Calculated properties

harmonic transition-state theory on r²SCAN+rVV10//rev-vdW-DF2 gives the reaction Zr(CH3NCH2)(N(CH3)2)3* → Zr(N(CH3)2)3* + CH3NCH2* on Al-terminated D023-ZrAl3(110) (remark: the same calculation in rev-vdW-DF2 missed its lab check on barriers) a log10 k_fwd (s⁻¹) at 200 °C of 3.1, a log10 k_fwd (s⁻¹) at 300 °C of 4.7, a log10 k_fwd (s⁻¹) at 400 °C of 5.8 and a log10 kb (s⁻¹ per site, unit coverages) at 300 °C of 5.7. harmonic transition-state theory on optB88-vdW//rev-vdW-DF2 predicts that the reaction dmap* → CH3CHCH2N(CH3)CH3* + O* on Ni/Si-terminated NiSi(010) (axes b < a < c) (dmap: 1-dimethylamino-2-propoxide) (remark: the same calculation in rev-vdW-DF2 missed its lab check on barriers) has a log10 k_fwd (s⁻¹) at 200 °C of 0.7, a log10 k_fwd (s⁻¹) at 300 °C of 3.0, a log10 k_fwd (s⁻¹) at 400 °C of 4.6 and a log10 kb (s⁻¹ per site, unit coverages) at 300 °C of -7.9. harmonic transition-state theory on r²SCAN+rVV10//rev-vdW-DF2 gives the reaction SiHCl3* → SiHCl2* + Cl* on Si-terminated IrSi(011) (axes b < a < c) precovered with 19.1 Ir per nm² (1.57 nm² cell) (remark: the same calculation in rev-vdW-DF2 missed its lab check on clean surfaces' barriers; the surface itself rearranges; it may split as it lands; the saddle is mainly another motion than the bond's breaking) a log10 k_fwd (s⁻¹) at 200 °C of 10.5, a log10 k_fwd (s⁻¹) at 300 °C of 10.8 and a log10 k_fwd (s⁻¹) at 400 °C of 11.0. harmonic transition-state theory on rev-vdW-DF2 predicts that the reaction Rh(CH2CHCHCH2)(Cp)* + O* → Rh(cyclo[CCHCHCHCH])(CH2CHCHCH2)* + OH* on Rh(111) precovered with 10.2 O per nm² (supercell area of 1.57 nm²) (remark: this method missed its lab check on clean surfaces' barriers; an adsorbate's ring lies on the surface, and has nearly left its metal; the barrier may be too high, as the path starts above the reactants' lowest state; may be too fast, as any rise to the separated fragments isn't counted) has a log10(kf/s⁻¹) at 200 °C, per site at unit coverages of -2.3, a log10(kf/s⁻¹) at 300 °C, per site at unit coverages of 0.6 and a log10(kf/s⁻¹) at 400 °C, per site at unit coverages of 2.6. harmonic transition-state theory on rev-vdW-DF2 predicts that the step H2O* + Cl* → HCl* + OH* on Mo(110) with a preadsorbed Cl coverage of 8.9 nm⁻² (supercell area of 1.12 nm²) (remark: this method missed its lab check on clean surfaces' barriers; the layer rearranges into a higher form than its reference, and a lower one may exist) has a log10(kf/s⁻¹) at 200 °C, per site at unit coverages of 4.0, a log10(kf/s⁻¹) at 300 °C, per site at unit coverages of 4.9, a log10(kf/s⁻¹) at 400 °C, per site at unit coverages of 5.5 and a log10 kb (s⁻¹ per site, unit coverages) at 300 °C of 5.0. harmonic transition-state theory on optB88-vdW//rev-vdW-DF2 predicts that the surface reaction CH3OH_ads → CH2OH_ads + H_ads on Ru(0001) with 5.9 × 10¹⁴ cm⁻² of preadsorbed CH3 (supercell area of 1.02 nm²) (remark: the same calculation in rev-vdW-DF2 missed its lab check on clean surfaces' barriers) has a log10 k_fwd (s⁻¹) at 200 °C of 4.8, a log10 k_fwd (s⁻¹) at 300 °C of 6.1, a log10 k_fwd (s⁻¹) at 400 °C of 7.0 and a log10 kb (s⁻¹ per site, unit coverages) at 300 °C of 4.1. harmonic transition-state theory on r²SCAN+rVV10//rev-vdW-DF2 gives the reaction Ti(CH3CH(CH3)O)4* → Ti(CH3CH(CH3)O)3(CH3C(CH3)O)* + H* on Si-terminated C54-TiSi2(111) precovered with 4.4 I per nm² (1.82 nm² cell) (remark: the same calculation in rev-vdW-DF2 missed its lab check on clean surfaces' barriers; may be too fast, as any rise to the separated fragments isn't counted) a log10 k_fwd (s⁻¹) at 200 °C of -3.4, a log10 k_fwd (s⁻¹) at 300 °C of -0.9, a log10 k_fwd (s⁻¹) at 400 °C of 0.9 and a log10(sr) at 300 °C, with sr the reactive sticking coefficient without blocking by the layer of -12.1. harmonic transition-state theory on rev-vdW-DF2 gives CH3CH2OH* → CH3CH2O* + H* on Ir(111) precovered with 1.9 hfac nm⁻² (1.61 nm² cell, hfac: hexafluoroacetylacetonate) (remark: this method missed its lab check on clean surfaces' barriers) a log10 k_fwd (s⁻¹) at 200 °C of 4.1, a log10 k_fwd (s⁻¹) at 300 °C of 5.7, a log10 k_fwd (s⁻¹) at 400 °C of 6.8 and a log10 kb (s⁻¹ per site, unit coverages) at 300 °C of 9.4. harmonic transition-state theory on r²SCAN+rVV10//rev-vdW-DF2 gives the reaction SiI3N(CH3)2* → N(CH3)2* + SiI3* on Si-terminated Mo5Si3(110) (remark: the same calculation in rev-vdW-DF2 missed its lab check on barriers; the path may rise further; only an estimate, as no saddle converged) a log10 k_fwd (s⁻¹) at 200 °C of 11.8, a log10 k_fwd (s⁻¹) at 300 °C of 11.8, a log10 k_fwd (s⁻¹) at 400 °C of 11.9, a log10 kb (s⁻¹ per site, unit coverages) at 300 °C of -0.7 and a log₁₀ of the surface reaction probability per collision from the gas phase at 300 °C of 0.0. harmonic transition-state theory on rev-vdW-DF2 predicts that the reaction Al(iPr-amd)Cl* → AlCl* + iPr-amd* on Al/Cu-terminated θ-CuAl2(101) (iPr-amd: N,N'-diisopropylacetamidinate) (remark: this method missed its lab check on barriers) has a log10 k_fwd (s⁻¹) at 200 °C of -1.7, a log10 k_fwd (s⁻¹) at 300 °C of 0.8, a log10 k_fwd (s⁻¹) at 400 °C of 2.6 and a log10 kb (s⁻¹ per site, unit coverages) at 300 °C of 3.3. harmonic transition-state theory on optB88-vdW//rev-vdW-DF2 gives H transfer from adsorbed SiHBr3 to the Mo/Si-terminated tetragonal MoSi2(110) surface to give SiBr3* and H* (remark: the same calculation in rev-vdW-DF2 missed its lab check on barriers; it probably has a faster way to split; the saddle is mainly another motion than the bond's breaking) a log10 k_fwd (s⁻¹) at 200 °C of 8.9, a log10 k_fwd (s⁻¹) at 300 °C of 9.5, a log10 k_fwd (s⁻¹) at 400 °C of 9.9, a log10 kb (s⁻¹ per site, unit coverages) at 300 °C of 8.7 and a log₁₀ of the surface reaction probability per collision from the gas phase at 300 °C of 0.0. harmonic transition-state theory on RPBE//rev-vdW-DF2 gives the reaction MoH2Cp2* + H* → MoHCp2* + H2* on Mo/N-terminated β-Mo2N(001) (remark: an adsorbate's ring lies on the surface, and has nearly left its metal; only an estimate, as no saddle converged) a log10(kf/s⁻¹) at 200 °C, per site at unit coverages of -11.6, a log10(kf/s⁻¹) at 300 °C, per site at unit coverages of -7.3, a log10(kf/s⁻¹) at 400 °C, per site at unit coverages of -4.2 and a log10 kb (s⁻¹ per site, unit coverages) at 300 °C of -1.9. harmonic transition-state theory on rev-vdW-DF2 predicts that CH3CH(CH3)NC(CH2)NCH(CH3)CH3(ads) → CH3CH(CH3)NC(CH)NCH(CH3)CH3(ads) + H(ads) on CoSi2(110) with mixed Co/Si termination (remark: this method missed its lab check on barriers) has a log10 k_fwd (s⁻¹) at 200 °C of 7.4, a log10 k_fwd (s⁻¹) at 300 °C of 8.4, a log10 k_fwd (s⁻¹) at 400 °C of 9.1 and a log10 kb (s⁻¹ per site, unit coverages) at 300 °C of 6.4. harmonic transition-state theory on r²SCAN+rVV10//rev-vdW-DF2 gives H atom transfer from adsorbed CH3CH(CH3)NCCH3 to the Al-terminated NiAl(100) surface, leaving CH3C(CH3)NCCH3* (remark: the same calculation in rev-vdW-DF2 missed its lab check on barriers) a log10 k_fwd (s⁻¹) at 200 °C of 4.1, a log10 k_fwd (s⁻¹) at 300 °C of 5.6, a log10 k_fwd (s⁻¹) at 400 °C of 6.7 and a log10 kb (s⁻¹ per site, unit coverages) at 300 °C of 8.1. harmonic transition-state theory on rev-vdW-DF2 gives SiClF* scission to SiCl* + F* on Si-terminated ZrSi2 (021) (axis convention c < a < b) (remark: this method missed its lab check on barriers) a log10 k_fwd (s⁻¹) at 200 °C of 6.7, a log10 k_fwd (s⁻¹) at 300 °C of 7.7, a log10 k_fwd (s⁻¹) at 400 °C of 8.5 and a log10 kb (s⁻¹ per site, unit coverages) at 300 °C of 4.8. harmonic transition-state theory on r²SCAN+rVV10//rev-vdW-DF2 predicts that Ru(C2H5)Cl3* dissociation into RuCl3* and C2H5* on the Al/Ru-terminated RuAl(110) surface (remark: the same calculation in rev-vdW-DF2 missed its lab check on barriers; the slab's lower magnetic state isn't used; further bonds break past the saddle) has a log10 k_fwd (s⁻¹) at 200 °C of 7.5, a log10 k_fwd (s⁻¹) at 300 °C of 8.4, a log10 k_fwd (s⁻¹) at 400 °C of 9.1 and a log10 kb (s⁻¹ per site, unit coverages) at 300 °C of 10.3.